DFT results

Calculations on a regular Si-Si bond with added H and NH2 near the interface of nitrided SiO2 on Si(001) (1.2 Å into the Si from interface 1) with r2SCAN (remark: one site in one model; shallow levels aren't counted; a lower structure may be missing) yield a stable charge across the gap of Si of 0.00 e.